First-principles data

At the GFN1-xTB (tight binding) level, monoclinic Co₄NiSi₁₀ in #12 (+1.6% axial strain in the [001] direction) shows an atomic volume of 13.9 Å³/atom.